Computed values

formula & symmetry & theory & result \\
\hline
Ti₃ON & R3c & DFT-r2SCAN & spread of the superconducting gap over the Fermi surface in r2SCAN, with any correction for spin-orbit coupling 15 %; London penetration depth without defects in r2SCAN, with any correction for spin-orbit coupling 82 nm; coherence length without defects in r2SCAN, with any correction for spin-orbit coupling 28 nm; product of λ and the phonons' mean square energy in r2SCAN, with any correction for spin-orbit coupling 957 meV²; logarithmic mean energy of the phonons that couple in r2SCAN, with any correction for spin-orbit coupling 31.6 meV; thermodynamic critical field at 0 K 113 mT \\
Y3InN2 & P63/mmc & DFT-r2SCAN & spread of the superconducting gap over the Fermi surface in r2SCAN, with any correction for spin-orbit coupling 239 %; London penetration depth without defects in r2SCAN, with any correction for spin-orbit coupling 64 nm; coherence length without defects in r2SCAN, with any correction for spin-orbit coupling 387 nm; product of λ and the phonons' mean square energy 249 meV²; logarithmic mean energy of the phonons that couple in r2SCAN, with any correction for spin-orbit coupling 10.1 meV \\
ordered Sc₁.₅Al₀.₅N & P6₃/mmc & DFT-r2SCAN & spread of the superconducting gap over the Fermi surface in r2SCAN, with any correction for spin-orbit coupling 233 %; London penetration depth without defects 60.8 nm; coherence length without defects in r2SCAN, with any correction for spin-orbit coupling 433 nm; product of λ and the phonons' mean square energy in r2SCAN, with any correction for spin-orbit coupling 396 meV²; logarithmic mean energy of the phonons that couple in r2SCAN, with any correction for spin-orbit coupling 19.1 meV \\
Pd₃CdH & Pm3̄m & DFT-r2SCAN & spread of the superconducting gap over the Fermi surface in r2SCAN, with any correction for spin-orbit coupling 208 %; London penetration depth without defects in r2SCAN, with any correction for spin-orbit coupling 45 nm; coherence length without defects in r2SCAN, with any correction for spin-orbit coupling 249 nm; product of λ and the phonons' mean square energy in r2SCAN, with any correction for spin-orbit coupling 538 meV²; logarithmic mean energy of the phonons that couple in r2SCAN, with any correction for spin-orbit coupling 20.7 meV \\
In3Se4 & R-3m & DFT-r2SCAN & spread of the superconducting gap over the Fermi surface in r2SCAN, with any correction for spin-orbit coupling 59 %; London penetration depth without defects in r2SCAN, with any correction for spin-orbit coupling 78 nm; coherence length without defects in r2SCAN, with any correction for spin-orbit coupling 363 nm; product of λ and the phonons' mean square energy in r2SCAN, with any correction for spin-orbit coupling 60 meV²; logarithmic mean energy of the phonons that couple 6.5 meV \\
rock-salt ZrN & Fm-3m & DFT-r2SCAN & spread of the superconducting gap over the Fermi surface in r2SCAN, with any correction for spin-orbit coupling 46 %; London penetration depth without defects in r2SCAN, with any correction for spin-orbit coupling 30 nm; coherence length without defects in r2SCAN, with any correction for spin-orbit coupling 56 nm; product of λ and the phonons' mean square energy in r2SCAN, with any correction for spin-orbit coupling 1221 meV²; logarithmic mean energy of the phonons that couple 29.4 meV \\
ZrNbC₂ & R3̄m & DFT-r2SCAN & spread of the superconducting gap over the Fermi surface in r2SCAN, with any correction for spin-orbit coupling 32 %; London penetration depth without defects in r2SCAN, with any correction for spin-orbit coupling 44 nm; coherence length without defects in r2SCAN, with any correction for spin-orbit coupling 88 nm; product of λ and the phonons' mean square energy in r2SCAN, with any correction for spin-orbit coupling 1287 meV²; logarithmic mean energy of the phonons that couple 32.3 meV \\
Sc₅Ru₃ & P6₃/mcm & DFT-r2SCAN & spread of the superconducting gap over the Fermi surface in r2SCAN, with any correction for spin-orbit coupling 38 %; London penetration depth without defects in r2SCAN, with any correction for spin-orbit coupling 92 nm; coherence length without defects in r2SCAN, with any correction for spin-orbit coupling 116 nm; product of λ and the phonons' mean square energy in r2SCAN, with any correction for spin-orbit coupling 143 meV²; logarithmic mean energy of the phonons that couple 12.8 meV \\
Y₂ZrPd₃Al₃ & Amm2 & DFT-r2SCAN & spread of the superconducting gap over the Fermi surface in r2SCAN, with any correction for spin-orbit coupling 65 %; London penetration depth without defects in r2SCAN, with any correction for spin-orbit coupling 69 nm; coherence length without defects in r2SCAN, with any correction for spin-orbit coupling 186 nm; product of λ and the phonons' mean square energy in r2SCAN, with any correction for spin-orbit coupling 173 meV²; logarithmic mean energy of the phonons that couple 12.8 meV \\
Ti4Ga5 & I4/mmm & DFT-r2SCAN & spread of the superconducting gap over the Fermi surface in r2SCAN, with any correction for spin-orbit coupling 89 %; London penetration depth without defects 76 nm; coherence length without defects in r2SCAN, with any correction for spin-orbit coupling 164 nm; product of λ and the phonons' mean square energy in r2SCAN, with any correction for spin-orbit coupling 251 meV²; logarithmic mean energy of the phonons that couple in r2SCAN, with any correction for spin-orbit coupling 18.5 meV \\
rock-salt zirconium monoarsenide & - & DFT-r2SCAN & spread of the superconducting gap over the Fermi surface in r2SCAN, with any correction for spin-orbit coupling 68 %; London penetration depth without defects in r2SCAN, with any correction for spin-orbit coupling 45 nm; coherence length without defects in r2SCAN, with any correction for spin-orbit coupling 72 nm; product of λ and the phonons' mean square energy in r2SCAN, with any correction for spin-orbit coupling 196 meV²; logarithmic mean energy of the phonons that couple in r2SCAN, with any correction for spin-orbit coupling 12.5 meV \\
Nb₄CoSi & P4/mcc & DFT-r2SCAN & spread of the superconducting gap over the Fermi surface in r2SCAN, with any correction for spin-orbit coupling 33 %; London penetration depth without defects in r2SCAN, with any correction for spin-orbit coupling 95 nm; coherence length without defects in r2SCAN, with any correction for spin-orbit coupling 27 nm; product of λ and the phonons' mean square energy in r2SCAN, with any correction for spin-orbit coupling 337 meV²; logarithmic mean energy of the phonons that couple 19.0 meV \\
Al5Si & Cmmm & DFT-r2SCAN & spread of the superconducting gap over the Fermi surface in r2SCAN, with any correction for spin-orbit coupling 47 %; London penetration depth without defects in r2SCAN, with any correction for spin-orbit coupling 23 nm; coherence length without defects in r2SCAN, with any correction for spin-orbit coupling 271 nm; product of λ and the phonons' mean square energy in r2SCAN, with any correction for spin-orbit coupling 436 meV²; logarithmic mean energy of the phonons that couple in r2SCAN, with any correction for spin-orbit coupling 22.1 meV \\
ordered ScSe₀.₇₅S₀.₂₅ & Cmmm & DFT-r2SCAN & spread of the superconducting gap over the Fermi surface in r2SCAN, with any correction for spin-orbit coupling 75 %; London penetration depth without defects in r2SCAN, with any correction for spin-orbit coupling 69 nm; coherence length without defects in r2SCAN, with any correction for spin-orbit coupling 208 nm; product of λ and the phonons' mean square energy in r2SCAN, with any correction for spin-orbit coupling 191 meV²; logarithmic mean energy of the phonons that couple in r2SCAN, with any correction for spin-orbit coupling 15.4 meV \\
BaLa₄Ag₅ & P4/mmm & DFT-r2SCAN & spread of the superconducting gap over the Fermi surface in r2SCAN, with any correction for spin-orbit coupling 23 %; London penetration depth without defects in r2SCAN, with any correction for spin-orbit coupling 63 nm; coherence length without defects in r2SCAN, with any correction for spin-orbit coupling 309 nm; product of λ and the phonons' mean square energy in r2SCAN, with any correction for spin-orbit coupling 37 meV²; logarithmic mean energy of the phonons that couple in r2SCAN, with any correction for spin-orbit coupling 5.8 meV \\
Ti₃GeN₂ & P6₃/mmc & DFT-r2SCAN & spread of the superconducting gap over the Fermi surface in r2SCAN, with any correction for spin-orbit coupling 54 %; London penetration depth without defects in r2SCAN, with any correction for spin-orbit coupling 67 nm; coherence length without defects in r2SCAN, with any correction for spin-orbit coupling 108 nm; product of λ and the phonons' mean square energy in r2SCAN, with any correction for spin-orbit coupling 857 meV²; logarithmic mean energy of the phonons that couple in r2SCAN, with any correction for spin-orbit coupling 31.3 meV; depairing current density without defects 20.5 MA/cm² \\